Compound  Case  Method  Remark  Molecular adsorption energy (negative if bound) [eV]
bare (111) face of platinum  MoOCl4 adsorbed, 1.07 nm² surface unit cell  r2SCAN+rVV10  its electronic state is in doubt  -2.57